DFT results

DFT (r2SCAN) gives Ti₂RhAl₃ (Pmm2) (remark: doubtful: it includes the strain energy of another functional's geometry) an E_form of -0.59 eV/atom.
DFT (PBEsol) gives Fe₅Co₆Pt₂Cu (P4mm) an E_form of -0.02 eV/atom.
RPBE gives PdPtS₂ (Pmm2) (remark: doubtful: it includes the strain energy of another functional's geometry) an E_form of -0.30 eV/atom.
DFT (PBEsol) gives Mg2SnGeO6 (R3) (remark: doubtful: it includes the strain energy of another functional's geometry) an E_form of -2.22 eV/atom.